First-principles data

* the reaction (Cp)* + O* → cyclo[CCHCHCHCH]* + OH* on Ru(10-11): r2SCAN+rVV10//rev-vdW-DF2 (remark: not checked against measurements) reaction energy E_rxn, non-interacting separate adsorbates 0.57 eV
* the reaction CH2C(CH)N* + O* → CHC(CH)N* + OH* on Mo(111): rev-vdW-DF2 (remark: not checked against measurements) reaction energy E_rxn, non-interacting separate adsorbates 0.40 eV
* amorphous SiO2 with 4.1 OH per 100 Å² of surface, reaction O-H* + MoOCl4 → O-MoOCl3* + HCl at a full inhibitor layer of acetic acid (bound by AcOH + OH* → C2H3O2* + H2O; 3.4 per nm²), surface cell area 1.45 nm²: HSE06-D3(BJ)//r2SCAN+rVV10 (remark: not checked against measurements; one patch of a glass that a learned potential made; the separated products may be too high; the slab has a lower form) E(separated products) − E(separated reactants) 0.60 eV